Computed values

- amorphous Al2O3 on an amorphous SiO2 substrate, O vacancy (charge +2; 2.6 Å into the amorphous Al2O3 from the interface; nearest its centre are O at 1.9 Å, Al at 2.0 Å and O at 2.3 Å) in a stack: PBEsol on HSE06 geometries (remark: atoms' shifts narrowly missed their lab check; one small model of the interface) initial-state Al 2p binding-energy shift caused by the defect (one atom 2.9 Å from the defect's centre) 1.46 eV, initial-state O 1s binding-energy shift caused by the defect (one atom 3.0 Å from the defect's centre, the lower in value of 2 sorts there) 0.66 eV, initial-state O 1s binding-energy shift caused by the defect (one atom 3.0 Å from the defect's centre, the higher in value of 2 sorts there) 1.23 eV, initial-state Al 2p binding-energy shift caused by the defect (one atom 3.0 Å from the defect's centre) 1.25 eV, initial-state O 1s binding-energy shift caused by the defect (one atom 3.1 Å from the defect's centre) 1.13 eV, initial-state O 1s binding-energy shift caused by the defect (one atom 3.2 Å from the defect's centre, the lower in value of 2 sorts there) 1.18 eV
- amorphous HfO2 on an amorphous Al2O3 substrate, O vacancy (charge +2; 5.1 Å into the amorphous Al2O3 from the interface; nearest its centre are O at 1.5 Å, Al at 1.9 Å and Al at 2.1 Å) in a stack: PBEsol on HSE06 geometries (remark: atoms' shifts narrowly missed their lab check; one small model of the interface; includes a wider rearrangement of the stack) initial-state Al 2p binding-energy shift caused by the defect (one atom 2.6 Å from the defect's centre) 1.48 eV, initial-state O 1s binding-energy shift caused by the defect (one atom 2.7 Å from the defect's centre, the lower in value of 2 sorts there) 1.00 eV, initial-state O 1s binding-energy shift caused by the defect (one atom 2.7 Å from the defect's centre, the higher in value of 2 sorts there) 1.36 eV, initial-state O 1s binding-energy shift caused by the defect (one atom 2.9 Å from the defect's centre) 1.33 eV, initial-state Al 2p binding-energy shift caused by the defect (one atom 2.9 Å from the defect's centre) 1.50 eV, initial-state O 1s binding-energy shift caused by the defect (one atom 3.1 Å from the defect's centre) 1.12 eV